Simulation summary

## Mg1 S7 Zn6 (R3m), As_S defect (site 7 of 7), 1 in 21
MS-PBEl results
remark: doubtful: it includes the strain energy of another functional's geometry
substitution energy E_sub: 3.41 eV

## Mo2 Re1 Se8 Ta1 (Pmm2), Va_Se (q = 0) defect (next to 1 Mo and 2 Ta), 24-atom cell
DFT-HSE06 results
net magnetic moment of the simulation cell (spin only): 0.000 μ_B
maximum spin magnetic moment on a single atom: 0.526 μ_B